Simulation summary

amorphous In-Ga mixed oxide with a molar In-to-Ga ratio of 1:2, Ga atom (bonded to 5 O; 3.26 Å from the defect) at an O vacancy holding one H (charge +1; as H on metal; the missing O was bonded to 1 In and 2 Ga; nearest metals Ga at 1.8 Å, Ga at 1.9 Å, In at 2.1 Å, Ga at 3.0 Å and Ga at 3.3 Å) by r2SCAN (remark: not checked against measurements; a learned potential made the glass; without the cell's charged background, about 0.2 eV higher per unit of positive charge; with the core hole its sign may differ) => initial-state gallium 1s core-electron binding energy minus its mean value in the film without defects -0.26 eV, Ga 1s binding energy shift in the initial-state approximation, relative to the same atom without the defect -0.10 eV
amorphous In-Ga oxide (In:Ga = 1:5), Ga atom (bonded to 4 O; 3.35 Å from the defect) at an O vacancy (charge +2; the missing O was bonded to 3 Ga; nearest metals Ga at 1.9 Å, Ga at 2.2 Å, Ga at 2.8 Å, Ga at 3.0 Å and Ga at 3.3 Å) by r2SCAN (remark: not checked against measurements; a learned potential made the glass; includes a lasting rearrangement of the glass; without the cell's charged background, about 0.2 eV higher per unit of positive charge; with the core hole its sign may differ) => initial-state gallium 1s core-electron binding energy minus its mean value in the film without defects -0.44 eV, Ga 1s binding energy shift in the initial-state approximation, relative to the same atom without the defect -0.49 eV
amorphous Ga-Zn oxide (Ga:Zn = 2:1), Ga atom (bonded to 4 O; 3.65 Å from the defect) at an O vacancy (charge 0; the missing O was bonded to 2 Ga and 1 Zn; nearest metals Ga at 1.4 Å, Ga at 1.6 Å, Zn at 2.4 Å, Ga at 3.1 Å and Ga at 3.3 Å) by r2SCAN (remark: not checked against measurements; a learned potential made the glass; with the core hole its sign may differ) => initial-state gallium 1s core-electron binding energy minus its mean value in the film without defects -0.43 eV, Ga 1s binding energy shift in the initial-state approximation, relative to the same atom without the defect -0.21 eV
amorphous oxide with a metal composition of In:Ga:Zn = 3:2:1, Ga atom (bonded to 4 O; 3.14 Å from the defect) at an O vacancy holding two H (charge 0; as two H on metals; the missing O was bonded to 2 In and 1 Ga; nearest metals Ga at 2.0 Å, In at 2.0 Å, In at 2.2 Å, Ga at 3.2 Å and Ga at 3.4 Å) by r2SCAN (remark: not checked against measurements; a learned potential made the glass; with the core hole its sign may differ) => initial-state gallium 1s core-electron binding energy minus its mean value in the film without defects 0.07 eV, Ga 1s binding energy shift in the initial-state approximation, relative to the same atom without the defect 0.05 eV
amorphous oxide with a metal composition of In:Ga:Zn = 2:1:2, Ga atom (bonded to 4 O; 2.94 Å from the defect) at an O vacancy holding two H (charge +2; as one H on metal and a hydroxyl; the missing O was bonded to 3 In and 1 Zn; nearest metals Zn at 1.9 Å, In at 2.1 Å, In at 2.2 Å, Ga at 3.7 Å and In at 3.8 Å) by r2SCAN (remark: not checked against measurements; a learned potential made the glass; without the cell's charged background, about 0.2 eV higher per unit of positive charge; with the core hole its sign may differ) => initial-state gallium 1s core-electron binding energy minus its mean value in the film without defects -0.12 eV, Ga 1s binding energy shift in the initial-state approximation, relative to the same atom without the defect -0.03 eV
amorphous Ga-Zn mixed oxide with a molar Ga-to-Zn ratio of 5:1, Ga atom (bonded to 4 O; 3.90 Å from the defect) at an O vacancy (charge 0; the missing O was bonded to 3 Ga; nearest metals Ga at 1.3 Å, Ga at 1.4 Å, Ga at 3.0 Å, Ga at 3.2 Å and Ga at 3.5 Å) by r2SCAN (remark: not checked against measurements; a learned potential made the glass; includes a lasting rearrangement of the glass; with the core hole its sign may differ) => initial-state gallium 1s core-electron binding energy minus its mean value in the film without defects 0.06 eV, Ga 1s binding energy shift in the initial-state approximation, relative to the same atom without the defect -0.01 eV
amorphous Ga-Zn mixed oxide with a molar Ga-to-Zn ratio of 1:1, Ga atom (bonded to 4 O; 2.83 Å from the defect) at interstitial H (charge -1; as H on metal; nearest metals Zn at 1.6 Å, Zn at 2.2 Å, Zn at 2.4 Å, Zn at 2.8 Å and Ga at 2.8 Å) by r2SCAN (remark: not checked against measurements; a learned potential made the glass; usually not the lowest form at this charge; includes a lasting rearrangement of the glass; without the cell's charged background, about 0.2 eV higher per unit of positive charge; with the core hole its sign may differ) => initial-state gallium 1s core-electron binding energy minus its mean value in the film without defects -0.20 eV, Ga 1s binding energy shift in the initial-state approximation, relative to the same atom without the defect -0.03 eV
amorphous oxide with a metal composition of In:Ga:Zn = 2:1:3, Ga atom (bonded to 5 O; 3.15 Å from the defect) at an O vacancy with two H 3.6 and 3.9 Å away (charge +2; as one H on metal and a hydroxyl; the missing O was bonded to 1 In and 3 Zn; the metals nearest to the vacant site are Zn at 1.7 Å, Zn at 2.2 Å, Zn at 2.2 Å, In at 2.5 Å and Zn at 3.0 Å) by r2SCAN (remark: not checked against measurements; a learned potential made the glass; without the cell's charged background, about 0.2 eV higher per unit of positive charge; with the core hole its sign may differ) => initial-state gallium 1s core-electron binding energy minus its mean value in the film without defects -0.17 eV, Ga 1s binding energy shift in the initial-state approximation, relative to the same atom without the defect 0.07 eV
melt-quenched amorphous InGaZnO4 (quench rate 3 K/ps), Ga atom (neighbours O at 1.85, 1.88, 1.92, 1.94 and 2.23 Å; nearest metal Zn at 2.91 Å; 2.34 Å from the defect) at an O vacancy (charge +2; the missing O was bonded to 2 In and 1 Ga; nearest metals Ga at 2.3 Å, In at 2.5 Å, Zn at 2.6 Å, In at 2.9 Å and Zn at 3.2 Å) by r2SCAN (remark: not checked against measurements; a learned potential made the glass; includes a lasting rearrangement of the glass; without the cell's charged background, about 0.2 eV higher per unit of positive charge; with the core hole its sign may differ) => initial-state gallium 1s core-electron binding energy minus its mean value in the film without defects 0.41 eV, Ga 1s binding energy shift in the initial-state approximation, relative to the same atom without the defect 0.66 eV
amorphous oxide with a metal composition of In:Ga:Zn = 2:3:1, Ga atom (bonded to 4 O; 3.14 Å from the defect) at an O vacancy holding one H (charge +1; as H on metal; the missing O was bonded to 3 In; nearest metals In at 2.0 Å, In at 2.1 Å, In at 2.4 Å, Ga at 3.1 Å and Zn at 3.3 Å) by r2SCAN (remark: not checked against measurements; a learned potential made the glass; without the cell's charged background, about 0.2 eV higher per unit of positive charge; with the core hole its sign may differ) => initial-state gallium 1s core-electron binding energy minus its mean value in the film without defects -0.65 eV, Ga 1s binding energy shift in the initial-state approximation, relative to the same atom without the defect 0.02 eV
amorphous Ga-Zn oxide (Ga:Zn = 1:5), Ga atom (neighbours O at 1.79, 1.86 and 1.90 Å; H at 1.59 Å; nearest metal Zn at 3.00 Å; 1.59 Å from the defect) at an O vacancy holding one H (charge -1; as H on metal; the missing O was bonded to 1 Ga and 3 Zn; nearest metals Ga at 1.7 Å, Zn at 1.8 Å, Zn at 2.3 Å, Zn at 2.6 Å and Zn at 3.1 Å) by r2SCAN (remark: not checked against measurements; a learned potential made the glass; it may ionize in a larger cell; metals trap two of the electrons, and in HSE06 such forms are almost never as stable as charge +1; without the cell's charged background, about 0.2 eV higher per unit of positive charge; with the core hole its sign may differ) => initial-state gallium 1s core-electron binding energy minus its mean value in the film without defects 0.06 eV, Ga 1s binding energy shift in the initial-state approximation, relative to the same atom without the defect 0.02 eV
amorphous In-Ga-Zn oxide (In:Ga:Zn = 3:1:1), Ga atom (bonded to 4 O; to 5 O without the defect; 3.91 Å from the defect) at an O vacancy (charge 0; the missing O was bonded to 2 In and 2 Zn; nearest metals In at 1.6 Å, In at 1.8 Å, Zn at 2.3 Å, Zn at 2.5 Å and Zn at 3.2 Å) by r2SCAN (remark: not checked against measurements; a learned potential made the glass; includes a lasting rearrangement of the glass; with the core hole its sign may differ) => initial-state gallium 1s core-electron binding energy minus its mean value in the film without defects 0.48 eV, Ga 1s binding energy shift in the initial-state approximation, relative to the same atom without the defect 0.46 eV
amorphous In-Ga mixed oxide with a molar In-to-Ga ratio of 1:1, Ga atom (bonded to 4 O; 2.99 Å from the defect) at interstitial H (charge -1; as H on metal; nearest metals In at 1.8 Å, In at 2.2 Å, In at 2.5 Å, Ga at 3.0 Å and Ga at 3.2 Å) by r2SCAN (remark: not checked against measurements; a learned potential made the glass; usually not the lowest form at this charge; without the cell's charged background, about 0.2 eV higher per unit of positive charge; with the core hole its sign may differ) => initial-state gallium 1s core-electron binding energy minus its mean value in the film without defects 0.08 eV, Ga 1s binding energy shift in the initial-state approximation, relative to the same atom without the defect 0.00 eV
amorphous In-Ga mixed oxide with a molar In-to-Ga ratio of 2:1, Ga atom (bonded to 5 O; 3.99 Å from the defect) at an O vacancy (charge 0; the missing O was bonded to 3 In and 1 Ga; nearest metals In at 2.0 Å, In at 2.1 Å, In at 2.1 Å, Ga at 2.3 Å and Ga at 4.0 Å) by r2SCAN (remark: not checked against measurements; a learned potential made the glass; it may ionize in a larger cell; with the core hole its sign may differ) => initial-state gallium 1s core-electron binding energy minus its mean value in the film without defects -0.16 eV, Ga 1s binding energy shift in the initial-state approximation, relative to the same atom without the defect 0.06 eV
amorphous oxide with a metal composition of In:Ga:Zn = 1:3:2, Ga atom (bonded to 4 O; 3.49 Å from the defect) at interstitial H (charge -1; as H on metal; nearest metals Ga at 1.8 Å, Zn at 1.8 Å, Zn at 2.8 Å, In at 2.9 Å and Ga at 3.1 Å) by r2SCAN (remark: not checked against measurements; a learned potential made the glass; usually not the lowest form at this charge; without the cell's charged background, about 0.2 eV higher per unit of positive charge; with the core hole its sign may differ) => initial-state gallium 1s core-electron binding energy minus its mean value in the film without defects 0.20 eV, Ga 1s binding energy shift in the initial-state approximation, relative to the same atom without the defect 0.06 eV
amorphous oxide with a metal composition of In:Ga:Zn = 1:1:2, Ga atom (bonded to 4 O; 3.59 Å from the defect) (the higher in shift of 2 such) at an O vacancy holding two H (charge 0; as two H on metals; the missing O was bonded to 1 In, 1 Ga and 2 Zn; nearest metals In at 2.1 Å, Zn at 2.1 Å, Zn at 2.1 Å, Ga at 2.5 Å and Zn at 3.4 Å) by r2SCAN (remark: not checked against measurements; a learned potential made the glass; with the core hole its sign may differ) => initial-state gallium 1s core-electron binding energy minus its mean value in the film without defects 0.20 eV, Ga 1s binding energy shift in the initial-state approximation, relative to the same atom without the defect 0.01 eV
amorphous oxide with a metal composition of In:Ga:Zn = 1:4:1, Ga atom (bonded to 4 O; 3.00 Å from the defect) at an O vacancy (charge 0; the missing O was bonded to 2 Ga and 1 Zn; nearest metals Ga at 1.5 Å, Ga at 1.6 Å, Zn at 2.7 Å, Ga at 3.0 Å and Ga at 3.5 Å) by r2SCAN (remark: not checked against measurements; a learned potential made the glass; with the core hole its sign may differ) => initial-state gallium 1s core-electron binding energy minus its mean value in the film without defects -0.24 eV, Ga 1s binding energy shift in the initial-state approximation, relative to the same atom without the defect -0.04 eV
amorphous Ga-Zn mixed oxide with a molar Ga-to-Zn ratio of 1:2, Ga atom (bonded to 4 O; 3.85 Å from the defect) at interstitial H (charge -1; as H on metal; nearest metals Zn at 1.6 Å, Ga at 2.9 Å, Zn at 3.0 Å, Zn at 3.2 Å and Ga at 3.4 Å) by r2SCAN (remark: not checked against measurements; a learned potential made the glass; usually not the lowest form at this charge; without the cell's charged background, about 0.2 eV higher per unit of positive charge; with the core hole its sign may differ) => initial-state gallium 1s core-electron binding energy minus its mean value in the film without defects -0.06 eV, Ga 1s binding energy shift in the initial-state approximation, relative to the same atom without the defect -0.16 eV
amorphous oxide with a metal composition of In:Ga:Zn = 1:3:6, Ga atom (bonded to 5 O; 2.12 Å from the defect) at an O vacancy (charge 0; the missing O was bonded to 1 Ga and 3 Zn; nearest metals Zn at 1.7 Å, Zn at 1.7 Å, Zn at 1.9 Å, Ga at 2.1 Å and Ga at 3.3 Å) by r2SCAN (remark: not checked against measurements; a learned potential made the glass; with the core hole its sign may differ) => initial-state gallium 1s core-electron binding energy minus its mean value in the film without defects 0.11 eV, Ga 1s binding energy shift in the initial-state approximation, relative to the same atom without the defect 0.04 eV
Ga2O3 in the amorphous state, Ga atom (bonded to 4 O; 3.53 Å from the defect) (the higher in shift of 2 such) at an O vacancy (charge +2; the missing O was bonded to 4 Ga; nearest metals Ga at 2.1 Å, Ga at 2.1 Å, Ga at 2.3 Å, Ga at 2.4 Å and Ga at 3.1 Å) by r2SCAN (remark: not checked against measurements; a learned potential made the glass; without the cell's charged background, about 0.2 eV higher per unit of positive charge; with the core hole its sign may differ) => initial-state gallium 1s core-electron binding energy minus its mean value in the film without defects 0.57 eV, Ga 1s binding energy shift in the initial-state approximation, relative to the same atom without the defect 0.32 eV
amorphous In-Ga-Zn oxide (In:Ga:Zn = 1:1:4), Ga atom (bonded to 4 O; 3.96 Å from the defect) at an O vacancy with one H 3.0 Å away (charge -1; as H on metal; the missing O was bonded to 1 In and 2 Zn; the metals nearest to the vacant site are In at 1.5 Å, Zn at 1.7 Å, Zn at 2.6 Å, Ga at 3.1 Å and Zn at 3.1 Å) by r2SCAN (remark: not checked against measurements; a learned potential made the glass; metals trap two of the electrons, and in HSE06 such forms are almost never as stable as charge +1; without the cell's charged background, about 0.2 eV higher per unit of positive charge; with the core hole its sign may differ) => initial-state gallium 1s core-electron binding energy minus its mean value in the film without defects -0.01 eV, Ga 1s binding energy shift in the initial-state approximation, relative to the same atom without the defect -0.14 eV
amorphous In-Ga-Zn oxide (In:Ga:Zn = 4:1:1), Ga atom (bonded to 5 O; 3.26 Å from the defect) at an O vacancy holding one H (charge +1; as H on metal; the missing O was bonded to 3 In and 1 Zn; nearest metals In at 2.2 Å, In at 2.3 Å, Zn at 2.5 Å, In at 2.6 Å and Ga at 3.3 Å) by r2SCAN (remark: not checked against measurements; a learned potential made the glass; without the cell's charged background, about 0.2 eV higher per unit of positive charge; with the core hole its sign may differ) => initial-state gallium 1s core-electron binding energy minus its mean value in the film without defects -0.23 eV, Ga 1s binding energy shift in the initial-state approximation, relative to the same atom without the defect 0.05 eV